First-principles data

| Formula | Space group | Case | Method | Result |
|---|---|---|---|---|
| Pb$_4$S$_3$Te | Cm | neutral vacant sulfur site (Va$_{S}$) (6-fold site), 32-atom cell | DFT (LDA) | calculated ε(lowest unoccupied) − ε(highest occupied) 0.103 eV |
| orthorhombic AgCNS | - | tungsten incorporated on the silver sublattice (W$_{Ag}$), 25% W | DFT-r2SCAN | calculated ε(lowest unoccupied) − ε(highest occupied) 0.000 eV |
| PdPtSe$_2$Te$_2$ | P2$_1$/c | phosphorus incorporated on the selenium sublattice (P$_{Se}$), 1 in 8 | optB88-vdW | calculated ε(lowest unoccupied) − ε(highest occupied) 0.000 eV |
| Ge$_{11}$Si | Pm | arsenic incorporated on the silicon sublattice (As$_{Si}$), 1 in 4 | DFT-PBEsol | calculated ε(lowest unoccupied) − ε(highest occupied) 0.000 eV |
| SrPbSe2 | P4/mmm | Bi substituting for Pb, 1 in 8 | DFT (LDA) | calculated ε(lowest unoccupied) − ε(highest occupied) 0.000 eV |
| cubic magnesium germanide | - | - | WC | calculated ε(lowest unoccupied) − ε(highest occupied) 0.097 eV |
| Mo$_3$S$_6$Te$_2$W | P-6m2 | - | HISS | calculated ε(lowest unoccupied) − ε(highest occupied) 0.000 eV |
| molybdenum(VI) oxide-II | - | gadolinium incorporated on the molybdenum sublattice (Gd$_{Mo}$), 1 in 8 | DD-r²SCANH | calculated ε(lowest unoccupied) − ε(highest occupied) 3.074 eV; net spin magnetisation per cell 4 μB; highest spin magnetic moment among all atomic sites 6.815 μB |
| V2O3F3 | P1 | Mo substituting for V (site 1 of 4), 1 in 12 | DFT-HSE06 | calculated ε(lowest unoccupied) − ε(highest occupied) 2.808 eV; net spin magnetisation per cell 7 μB; highest spin magnetic moment among all atomic sites 0.807 μB |
| Al$_5$As$_5$InSb | Cm | neutral vacant arsenic site (Va$_{As}$) (site 2 of 5), 36-atom cell | DFT-PBEsol | calculated ε(lowest unoccupied) − ε(highest occupied) 0.000 eV |
| BiTe | P-3m1 | - | r²SCAN+D3(BJ) | calculated ε(lowest unoccupied) − ε(highest occupied) 0.000 eV |
| Cd5Zn2Se7 | Cm | As substituting for Se (site 1 of 7), 1 in 21 | DFT (LDA) | calculated ε(lowest unoccupied) − ε(highest occupied) 0.000 eV |
| AsGa$_3$NP | P3m1 | sulfur incorporated on the arsenic sublattice (S$_{As}$) (site 1 of 2), 1 in 8 | DFT (LDA) | calculated ε(lowest unoccupied) − ε(highest occupied) 0.000 eV |
| FeLa$_2$NaO$_6$ | R-3 | zirconium incorporated on the lanthanum sublattice (Zr$_{La}$), 1 in 6 | DD-r²SCANH | calculated ε(lowest unoccupied) − ε(highest occupied) 0.942 eV; net spin magnetisation per cell 8 μB; highest spin magnetic moment among all atomic sites 2.723 μB |
| S$_4$Se$_4$Sn$_3$Ti | Pm | - | vdW-DF2 | calculated ε(lowest unoccupied) − ε(highest occupied) 0.000 eV |
| BrCl$_3$Zn$_2$ | Pmm2 | selenium incorporated on the chlorine sublattice (Se$_{Cl}$) (site 3 of 3), 1 in 12 | r²SCANh | calculated ε(lowest unoccupied) − ε(highest occupied) 2.131 eV; net spin magnetisation per cell 1 μB; highest spin magnetic moment among all atomic sites 0.579 μB |